Computed values

ordered YSc0.5In0.5N2 [No. 47]; PET-MAD-S 1.6 (machine-learned potential); K0: 171 GPa
La6SiPb2 [No. 38]; HSE06; N(E) within ~0.2 eV of EF: 0.650 states/eV per atom
KTlC2O6 [R-3]; WC (remark: doubtful); conduction-band effective mass: 1.03 m0
Ca3CdS4 [Pmmm]; r²SCANh; calculated direct band gap: 3.339 eV; median optical transition energy: 7.092 eV
Al7As4Sb3 [R3]; PBEsol; average volume per atom: 25.4 A^3/atom
FeAlSn [No. 107], (001)-plane biaxial strain: +2.25%; SOGGA11; net spin moment: 0.33 Bohr magnetons per atom
ordered Pd5Al0.5Ga0.5As [No. 139]; PBEsol; average volume per atom: 15.1 A^3/atom
Ca2Au4Zn3Ga [No. 115]; MACE-MPA-0 (machine-learned potential); E_f: -0.51 eV atom⁻¹